Simulation summary

Compound & Case & Functional & Result \\
\hline
first TS in F⁻-mediated Si-Si bond cleavage of the silicon cluster Si(SiH$_3$)(OH)$_2$-SiH$_3$ in water & 2 further explicit waters, etchant at 1 mol/L, associative path; at this point: Si-F forms & ωB97M-V/SMD//B3LYP-D4 & Si-Si Wiberg bond order (bond to the leaving group) 0.93; intrinsic atomic orbital charge on the central Si 1.09 e; intrinsic atomic orbital charge on the leaving Si 0.34 e; Si-F Wiberg bond order (forming bond) 0.15 \\
second transition state in the aqueous oxidation of the Si-Si bond of Si(OH)-Si at a corner of a ten-atom cage cut from silicon and capped with H, as on a (111) face (a cluster model of silicon) by H2O2 with F⁻ & 3 further explicit waters, etchant at 1 mol/L, its parts already together, multistep oxidation; at this point: Si-O forms, Si-Si breaks, O-O breaks and H transfer & ωB97M-V/SMD//B3LYP-D4 & Si-Si Wiberg bond order (bond to the leaving group) 0.62; intrinsic atomic orbital charge on the central Si 0.80 e; intrinsic atomic orbital charge on the leaving Si 0.12 e \\